Computed values

r²SCAN gives cubic PdRh5Te8 (space group F-43m, #216) a states at Fermi level with spin-orbit coupling of 0.53 per eV per atom.

r2SCAN shifted to the HSE06 gap gives K2NdIO6 (space group Fm-3m) an onset of direct absorption at 10 per μm of 5.85 eV, a direct absorption at 589 nm of 0.00 per μm and an efficiency of an ideal solar cell 0.5 μm thick by direct absorption of 0.0 %.